First-principles data

Q: What does r2SCAN give for N on O's site next to interstitial F in α-quartz SiO2 [P3221] (net spin 1 μB at charge -1 and 0 μB at charge -2) (remark: it has rearranged away from the named sites; the pair isn't bound at some charges; such energies were too low in their lab check)?
A: The vertical emission energy if radiative (electron capture at charge -1) is 0.29 eV, the vertical photoionization energy (electron release from charge -2) is 4.24 eV, the vertical emission energy if radiative (hole capture at charge -2) is 2.37 eV and the vertical photoionization energy (hole release from charge -1) is 6.32 eV.

Q: What does r2SCAN give for an intact Si–O bond close to the SiO₂/polar-face 4H-SiC interface (0.1 Å into the amorphous SiO2 from interface 1, the Si face, (0001), of 4H-SiC against SiO2, total charge 0, reaction: Si-O + H2O → Si-OH + H-O) (remark: one path at one site in one model; the bonds that change differ from those named; the climb out of an intermediate well exceeds this barrier; more than one step, with one saddle converged; not checked against measurements)?
A: The reverse barrier is 0.18 eV.

Task: estimate the PBE0-D3(BJ)/SMD//B3LYP-D4 result for the aqueous cleavage of the Si-O bond of Si(OSiH3)2(OH)-OH (a cluster model of SiO2) by H3PO4 with H3O⁺ (3 further explicit waters, etchant at 1 mol/L, its parts already together, associative path) (remark: this method missed its lab check; the change with temperature is unreliable).
Answer: log10 of the Eyring rate per bond in s⁻¹ (80 °C, 1 mol/L of preassociated etchant) 0.4 and log10 of the Eyring rate per bond in s⁻¹ (160 °C, 1 mol/L of preassociated etchant) 0.7

Q: What does HSE06 give for a F–Ga defect pair (Fᵢ–Ga_Zr) in m-zirconium(IV) oxide (charge -1, spin 1/2, about C1 symmetry, nucleus: Zr with 7 O at 2.09 to 2.29 Å and 1 F at 2.15 Å, 2.22 Å from the atom with the most spin) (remark: this charge is never the stable one; the isotropic part is numerically unsure by about 3 MHz; the isotropic part lacks core polarization)?
A: The principal ⁹¹Zr hyperfine value (smallest in size) is 11.8 MHz, the principal ⁹¹Zr hyperfine value (middle in size) is 12.2 MHz and the principal ⁹¹Zr hyperfine value (largest in size) is 14.2 MHz.

Q: What does DD-PBE0 on HSE06 geometries give for a W–Sn defect pair (W_Hf–Sn_Hf) in monoclinic hafnium(IV) oxide [P2₁/c] (charge 0, spin 1, about C1 symmetry, nucleus: Hf with 7 O at 2.05 to 2.25 Å, 3.42 Å from the atom with the most spin) (remark: hardly checked against measurements for such a metal; the isotropic part lacks core polarization)?
A: The isotropic ¹⁷⁷Hf hyperfine coupling a is 8.26 MHz and the axial ¹⁷⁷Hf hyperfine coupling b (A∥ = a + 2b) is 0.28 MHz.

Task: estimate the r²SCAN+rVV10 result for the etch step (*N)2(*NH)SiF + HF(g) + NH3(g) → (*N)2SiF2···*NH2 + NH3(g) (HF adding across the Si-N back bond (to *NH), with NH3 as the proton's relay) on beta-Si₃N₄ (0001) surface bearing 6.0 NH₂ and 6.0 NH per nm² (1.50 nm² surface cell).
Answer: zero-point correction to the activation barrier (from the adsorbed state) -0.05 eV, zero-point correction to the transition-state energy (relative to the separated reactants) 0.09 eV, zero-point correction to the co-adsorption energy of both molecules before reaction 0.14 eV and zero-point correction to the reaction energy (from the separated reactants to the separated products) 0.14 eV

Task: estimate the harmonic transition-state theory on RPBE//rev-vdW-DF2 result for the dissociation of adsorbed CH₃CH₂OH into adsorbed CH₂CH₂OH and H on O-precovered Ru(0001) (9.8 O atoms per nm²) (surface cell area 1.02 nm²) (remark: any barrier to entering the layer is left out).
Answer: log10 of the reaction probability per collision from the gas (300 °C, if the layer doesn't block it) -14.3

Task: estimate the r²SCAN on HSE06 geometries result for Mg on Al's site next to Mg on Al's site in α-Al2O3 [R-3c] (charge +1, spin 3/2, about C1 symmetry, nucleus: O with 4 Al at 1.87 to 2.04 Å, 2.49 Å from the atom with the most spin) (remark: the ground state is unsure).
Answer: quadrupole coupling eQVzz/h of ¹⁷O -1.26 MHz and net spin on the atom (in its Voronoi cell) 0.173 electrons

Q: What does r²SCAN+rVV10 give for the reaction Si3H8(g) → SiH(SiH3)2* + H* (dissociative adsorption) at two top atoms that face each other across a trough (bare Si and bare Si) on otherwise H-terminated Si(110) (1.25 nm² surface cell)?
A: The zero-point correction to the adsorption energy before reaction is -0.02 eV and the zero-point correction to the reaction energy (from the separated reactants to the product) is 0.02 eV.

Q: What does r2SCAN give for GaN (P63mc) with Ti on 2.78% of the Ga sites (1.2×10²¹ cm⁻³) (periodic array of neutral dopants, at the undoped r2SCAN lattice, site symmetry m, no spin-orbit coupling) (remark: not checked against measurements; another form is close in energy, and other methods may prefer it; dopant states pin the Fermi level, so the carrier count is an estimate)?
A: The band velocity relative to the undoped band's (corrected for the array's band folding, conduction band, at the level that 0.5 electrons per dopant would reach) is 0.96, the spectral weight kept by the unfolded band (conduction band, at the level that 0.5 electrons per dopant would reach) is 94 %, the share of the band on Ti (conduction band, at the level that 0.5 electrons per dopant would reach) is 4.1 % and the share of the band on the replaced atom before doping (conduction band, at the level that 0.5 electrons per dopant would reach) is 1.0 %.

Task: estimate the RPBE//r²SCAN+rVV10 result for the etch reaction 1/2 Ga2O3(s) + 3 HCl(g) + en(g) → GaCl3(en)(g) + 1.5 H2O(g) (en = ethylenediamine) of bulk solid Ga₂O₃ [C2/m] (remark: only r2SCAN+rVV10 has a lab check's verdict).
Answer: overall reaction energy per atom removed -2.00 eV

Task: estimate the ωB97X-D3(BJ) result for the reactant complex of the gas-phase abstraction Sc(Me-amd)3 + OH → Sc(CH3NC(CH2)NCH3)(Me-amd)2 + H2O (doublet; Me-amd: N,N'-dimethylacetamidinate).
Answer: C-H distance (bond that the reaction breaks) 1.10 Å, C-H Mayer bond order (bond that the reaction breaks) 0.94, O-H distance (bond that the reaction forms) 3.82 Å and O-H Mayer bond order (bond that the reaction forms) 0.00

Task: estimate the optB86b-vdW on r²SCAN geometries result for K on Nb's site in NbAl3 [I4/mmm] (remark: not checked against measurements).
Answer: solution energy (against bulk K and bulk Nb) 5.00 eV

Task: estimate the HSE06 result for F on O's site next to Sc on Hf's site in HfZrO4 [Pc] (polar orthorhombic phase, Hf and Zr in alternate (001) planes, charge -1, spin 1/2, on the O site with 2 Hf and 1 Zr at a mean 2.11 Å, about C1 symmetry, nucleus: Zr with 7 O at 2.02 to 2.30 Å, 3.52 Å from the atom with the most spin) (remark: not checked against measurements).
Answer: quadrupole coupling eQVzz/h of ⁹¹Zr 23.6 MHz and field-gradient asymmetry η 0.60

Q: What does r²SCAN+rVV10 give for Pca2₁ Hf₀.₅Zr₀.₅O₂ with 6.25% La on cation sites and 3.12% H on anion sites (zero pressure, single Hf₁₅Zr₁₅La₂O₆₂H₂ SQS realization, uniform (no nucleation or domain walls) switching via Pbcm with through-plane O displacement past the cations) (remark: this method missed its lab check; real films switch at far lower fields)?
A: The intrinsic coercive field from the path's steepest slope (forward) is 15.3 MV/cm and the intrinsic coercive field from the path's steepest slope (backward) is 15.1 MV/cm.

Task: estimate the RPBE result for diffusion of the pair of substitutional S and a vacancy on Si sites along the coincidence interface of tetragonal MoSi2(110) with TiN(001) (commensurate 6:12 interface supercell, rotated 1.7°, TiN strained 2.7%/-3.8%) (remark: the same calculation in r2SCAN missed its lab check; an idealized interface).
Answer: migration barrier (along [-111]) 1.46 eV, migration barrier (in the plane, perpendicular to [-111]) 1.46 eV, migration barrier in the easiest direction minus the bulk's 0.42 eV and migration barrier in the easiest direction minus the bulk's, plus the segregation energy -1.59 eV